r2SCAN meta-GGA run on Zn3Mo2N4 (P31m, #157) finished: crystal density = 6.97 g/cm3, energy relative to competing phases = 187 meV per atom, cohesive energy of the solid = 4.07 eV atom⁻¹
r2SCAN+rVV10 run on Rb2K2ZrPo4 (Pnma, #62) finished: average volume per atom = 46.7 Å^3/atom